Simulation summary

Task: estimate the ωB97M-V//ωB97X-D3(BJ) result for gaseous V(NtBu)I3 (name: (tert-butylimido)triiodovanadium) (remark: not checked against measurements; far from the other functionals; the double hybrid and the other functionals disagree).
Answer: adiabatic electron affinity 3.46 eV

Task: estimate the r²SCAN molecular dynamics result for the recoil ejection of HfCl3 from the surface of amorphous HfO2 with 6.7 OH per nm², then modified (added HCl: 5.0 per nm²) (kick along the outward normal to the group HfCl3 as a whole with ligands that it shared with its neighbours, which has 4 Hf-O and 1 Cl-Hf bonds to the surface and whose Hf lies 1.85 Å below the highest atom, 1.19 nm² cell at 0 K, one trajectory after a recoil of 8.154 eV, the departing fragment being the kicked atoms with any ligands that hung on them, less any that have broken away) (remark: may be off, as the trajectory didn't conserve energy well; a learned potential made the glass).
Answer: rise of the departing fragment (at 360.56 fs) 3.50 Å and rise of the departing fragment (at 455.29 fs) 4.01 Å

Q: What does RPBE//rev-vdW-DF2 give for the reaction NH* + O* → OH* + N* on Si-terminated HfSi(210) (axes b < c < a) (remark: not checked against measurements)?
A: The reaction energy (each species adsorbed separately) is 0.84 eV.

Q: What does HSE give for an In vacancy near the interface of Al2O3 on cation-terminated In0.5Ga0.5As(001) (0.3 Å into the In0.5Ga0.5As from interface 2, the lower cation-terminated (001) face of In0.5Ga0.5As against Al2O3, at a site bonded to 2 As + 3 O) (remark: one site in one model; includes a wider rearrangement of the stack; not converged with the cell's size; this method missed its lab check)?
A: The effective correlation energy U (charge -1) is 1.59 eV and the effective correlation energy U (charge -2) is -0.65 eV.

Q: What does RPBE//rev-vdW-DF2 give for dissociation of adsorbed MoF6 into MoF5* and F* on Si-terminated Mo5Si3(110) (remark: the saddle is mainly another motion than the bond's breaking; further bonds break past the saddle)?
A: The activation barrier from the adsorbed reactant is 0.59 eV and the energy of the transition state relative to the gas-phase reactant is -0.20 eV.

Q: What does a mean-field microkinetic model on r²SCAN+rVV10//rev-vdW-DF2 (worse than guessing on published processes) give for thermal Cu ALD on Cu(111) with Cu(hfac)2 as the precursor and H2 as the co-reactant (doses: 10 Pa for 2 s then 100 Pa for 10 s, with 5 s purges, hfac: hexafluoroacetylacetonate) (remark: this model missed its lab check; the precursor already loosens a ligand as it lands; the model has no sink for the precursor's carbon, so any that stays limits growth; self-limited growth, with solid C favoured)?
A: The net Cu growth per cycle (300 °C) is 1.1 atoms/nm².

Task: estimate the r²SCAN result for a S-on-Zn antisite defect (SZn) in cubic ZnS (charge +1, Cs but nearly C2v symmetry).
Answer: mean distance from S to 2 S neighbours (for the defect's S, 64-site cell, one k-point) 2.130 Å and net spin moment 1 μB

Task: estimate the RPBE//rev-vdW-DF2 result for the reaction chd* → cyclo[CH2CHCHCHCHCH]* + H* on Ir(111) precovered with 6.8 Cl per nm² (1.03 nm² cell, chd: 1,3-cyclohexadiene) (remark: the barrier may be too high, as the path starts above the reactants' lowest state; the layer rearranges into a higher form than its reference, and a lower one may exist).
Answer: energy of the transition state less that on the clean surface, both relative to the gas 2.05 eV

Task: estimate the HSE result for a complex of a B-on-N antisite defect and a N-on-B antisite defect (BN–NB) in h-BN (space group #194) (at the measured lattice, charge -1, spin 1/2, about C1 symmetry, nucleus: B with 2 N at 1.38 to 1.47 Å and 1 B at 1.60 Å, 1.6 Å from the atom with the most spin) (remark: this charge is never the stable one).
Answer: quadrupole coupling eQVzz/h of ¹¹B 2.71 MHz, field-gradient asymmetry η 0.79, net spin on the atom (in its Voronoi cell) 0.256 electrons, net s spin on the atom (in its PAW sphere) 0.004 electrons and net p spin on the atom (in its PAW sphere) 0.116 electrons

Q: What does HSE give for a single H trapped at an O vacancy in amorphous In–Mg–O with an In:Mg cation ratio of 5:1 (6 sampled sites that can trap electrons, Fermi level at the conduction band minimum) (remark: a learned potential made the glass; not checked against measurements)?
A: The share of sites whose stable charge is +1 is 100 %.

Q: What does HSE give for a complex of Si incorporated on the As sublattice and Si incorporated on the As sublattice (SiAs–SiAs) in GaAs (charge -1, spin 1/2, about C2v symmetry, nucleus: Ga with 2 Si at 2.43 to 2.44 Å and 2 As at 2.46 Å, 2.43 Å from the atom with the most spin) (remark: probably depends on the cell's size)?
A: The net spin on the atom (in its Voronoi cell) is 0.090 electrons, the net s spin on the atom (in its PAW sphere) is -0.006 electrons, the net p spin on the atom (in its PAW sphere) is 0.089 electrons and the net d spin on the atom (in its PAW sphere) is 0.014 electrons.

Q: What does ωB97M-V//ωB97X-D3(BJ) give for the gas-phase dissociative electron attachment e⁻ + Ge(hmds)(OH) → Ge(OH) + hmds⁻ (hmds: bis(trimethylsilyl)amido) (remark: not checked against measurements)?
A: The thermochemical threshold energy at 0 K is 1.30 eV.